Simulation summary

r2SCAN+U run on MnMgLa2Sr2O8 [C2/m, no. 12] finished: hole mass (along a) = 1.1 m_e, hole mass (along b) = 7.2 m_e